First-principles data

MACE-MPA-0 (machine-learned potential) run on orthorhombic CaLaRhCu [Amm2, orthorhombic] finished: bulk modulus K = 50 GPa
HSE06 run on tetragonal ordered In₀.₅Ga₀.₅BN₂ [I-42m, tetragonal], +1.6% uniaxial strain parallel to [001] finished: computed bandgap = 3.2 eV